otherwise H-covered Si(001)-2×1, band of the Si-H stretch of SiH bonded to three Si (2 modes per cell) at the reacting site after the step Cl* + H* → HCl(g) (with one atom from each of two neighbouring top atoms that aren't dimerised (SiH-Cl and SiH-H); each site atom also has an outer H), 2.4 nm² cell / rev-vdW-DF2 (remark: the product may have lower forms) / mean bond distance of the stretching bonds 1.505 Å
SiO₂(101) (α-cristobalite, 4.9 NH₂/nm²), band of the C-H stretch of CH2 bonded to C and N (the lower in wavenumber of 2 such; 5 modes per cell) at the reacting site after the step N-H* + Hf(NEtMe)4 → N-Hf(NEtMe)3* + HNEtMe, 1.6 nm² supercell / r2SCAN+rVV10 (remark: one of several forms of this termination; the product may have lower forms) / mean bond distance of the stretching bonds 1.104 Å / Cartesian IFC between the bonded atoms in the bond direction 26.5 eV/Å²
β-Si₃N₄(0001) with 6.0 NH₂/nm² and 6.0 NH/nm², band of the symmetric N-H stretch of weakly hydrogen-bonded NH2 bonded to Si (2 modes per cell) at the reacting site after the step N-H* + Si(nPr)Cl3 → N-Si(nPr)Cl2* + HCl, 1.5 nm² supercell / r2SCAN+rVV10 (remark: the product may have lower forms) / mean bond distance of the stretching bonds 1.011 Å / Cartesian IFC between the bonded atoms in the bond direction 41.9 eV/Å² / hydrogen-bond length from H to Cl or N 2.50 Å